First-principles data

r2SCAN+rVV10 run on clean Si(111)-2×2 with adatoms, neutral Pb atom on Si's site, 1.54 nm² cell (remark: this method missed its lab check) finished: energy of segregation from the sixth atomic layer into an adatom's place, negative when favourable = -1.89 eV, layer-6-to-top-layer segregation energy at an adatom-bearing site, negative if favourable = -0.97 eV, sixth-to-top-layer segregation energy for the threefold site, negative if favorable = -1.31 eV, segregation energy, 6th atomic layer → 2nd atomic layer (negative = favourable) = -0.54 eV, E_seg (layer 6 → layer 3), negative if favorable = -0.27 eV
rev-vdW-DF2//r2SCAN+rVV10 run on clean GaN(0001̄)-(2×2) surface with Ga adatoms, neutral Y atom on Ga's site, 1.05 nm² slab cell (remark: r2SCAN+rVV10 missed its lab check) finished: energy of segregation from the sixth atomic layer into an adatom's place, negative when favourable = -2.60 eV, segregation energy, 6th atomic layer → 2nd atomic layer (negative = favourable) = -2.11 eV, segregation energy from the sixth to the fourth atomic layer, negative if favourable = -0.10 eV